{"formula": "ordered Mg₀.₅Cd₀.₅PbSb₂", "sg": "I4̄", "xc": "LDA", "density of states within about 0.2 eV of the Fermi level [states/eV per atom]": 0.095}
{"formula": "CuAl₃", "sg": "P2₁/m", "xc": "r²SCAN", "density of states within about 0.2 eV of the Fermi level [states/eV per atom]": 0.314}
{"formula": "ordered Sn₀.₅Ge₀.₂Si₀.₃", "sg": "Imm2", "case": "-0.8% biaxial strain in the (100) plane", "xc": "LDA", "density of states within about 0.2 eV of the Fermi level [states/eV per atom]": 0.123, "energy relative to the unstrained cell [meV/atom]": 0.987, "mean in-plane stress, positive in tension [GPa]": -0.701}
{"formula": "Y2O", "sg": "P63mc", "xc": "optB86b-vdW", "density of states within about 0.2 eV of the Fermi level [states/eV per atom]": 0.894}
{"formula": "BaSrCaFeO₅", "sg": "Imm2", "xc": "r²SCAN", "density of states within about 0.2 eV of the Fermi level [states/eV per atom]": 0.287, "spin polarisation near the Fermi level [%]": 99.90, "largest spin moment on one atom [μB]": 3.365}
{"formula": "Ta₅Pb", "sg": "Cmmm", "xc": "HSE", "density of states within about 0.2 eV of the Fermi level [states/eV per atom]": 0.475, "shear modulus (Hill average) [GPa]": 77.84, "Young's modulus (Hill average) [GPa]": 205.7, "Poisson's ratio (Hill average)": 0.321, "longitudinal speed of sound in a polycrystal [km/s]": 4.246, "transverse speed of sound in a polycrystal [km/s]": 2.179}
{"formula": "LaAu₂Cd₂", "sg": "I4/mmm", "xc": "SOGGA", "density of states within about 0.2 eV of the Fermi level [states/eV per atom]": 0.501}
{"formula": "Pd₂Si", "sg": "R3̄m", "xc": "rSCAN", "density of states within about 0.2 eV of the Fermi level [states/eV per atom]": 0.231, "energy relative to the P-62m structure [meV/atom]": 91.43}